Simulation summary

Compound	Symmetry	Functional	Bulk modulus [GPa]
Bi4Y4GdLa3	C2/m	SevenNet-0 (machine-learned potential)	55
SrLa2PbO6	R-3	SevenNet-l3i5 (machine-learned potential)	72